Simulation summary

* SiGe (space group P6₃mc), +0.5% biaxial strain in the (10-10) plane: LMBJ computed minimum direct energy gap 1.214 eV
* Al₃BP₄ (space group R3m): TASK computed minimum direct energy gap 1.794 eV
* Ga5P2AsSb2 (space group I-4m2): r²SCAN computed minimum direct energy gap 0.691 eV
* half-Heusler YPdSb (space group F4̄3m), -1.2% biaxial strain in the (001) plane: LDA (VWN) computed minimum direct energy gap 0.942 eV
* LiYSeTe (space group R3m): r²SCAN computed minimum direct energy gap 2.589 eV
* Cu₂Al₂S₃Te (space group C2), +1.5% biaxial strain in the (100) plane: HSE computed minimum direct energy gap 2.330 eV
* CaGeSeO₆ (space group P312): SOGGA11 computed minimum direct energy gap 3.804 eV
* InGa₅As₆ (space group P31m), +3% uniaxial strain along [11-20]: HSE computed minimum direct energy gap 0.760 eV, energy relative to the unstrained structure 7.406 meV per atom, σ_uniaxial (tensile > 0) 3.314 GPa